| Crystal | Case | Functional | Remark | Result |
|---|---|---|---|---|
| gaseous HfCl2(NH3) | name: amminedichlorohafnium | binary-encounter-Bethe (BEB) theory on Hartree-Fock orbitals with an ωB97M-V threshold | not checked against measurements; Hartree-Fock's electronic state may differ from DFT's; spin-contaminated | total electron-impact ionization cross section at 50 eV 14.6 Å²; total electron-impact ionization cross section at 70 eV 14.9 Å²; total electron-impact ionization cross section at 100 eV 14.1 Å²; total electron-impact ionization cross section at 200 eV 10.8 Å²; total electron-impact ionization cross section at 500 eV 6.19 Å²; total electron-impact ionization cross section at 1000 eV 3.72 Å² |
| the MnP-type NiSi(010) / about 5 Å of melt-quenched TiN / MnP-type NiSi(010) junction | the lowest in energy of 3 small samples, listed from the bottom up, close-packed rows parallel | r2SCAN | a learned potential made the glass; the film has reacted with the leads | net Bader charge on the lower NiSi per unit interface area 0.4 e/nm²; net Bader charge of the TiN normalised by interface area -0.7 e/nm²; net Bader charge per area of the upper NiSi 0.3 e/nm² |
| reaction in which aqueous peracetic acid oxidizes the germanium–hydrogen bond of the Ge(SiH3)F2-H cluster model for SiGe | 3 further explicit waters, etchant at 1 mol/L, multistep oxidation | ωB97M-V/SMD//B3LYP-D4 | this method missed its lab check; probably too high, as this functional overestimates saddles with a long O-O bond | electronic energy of the second transition state relative to the separated reactants (H-O forms, Ge-H breaks, O-O breaks and H transfer) 79.0 kJ/mol |
| amorphous 2:1:3 indium-gallium-zinc oxide | O atom (bonded to 2 In and 2 Zn; 2.76 Å from the defect) at interstitial H (charge +1; as a hydroxyl; nearest metals Zn at 2.3 Å, Zn at 2.4 Å, Ga at 2.5 Å, In at 2.9 Å and In at 2.9 Å) | LAK on r2SCAN geometries | such values missed their lab check; a learned potential made the glass | ¹⁷O C_Q -2.83 MHz |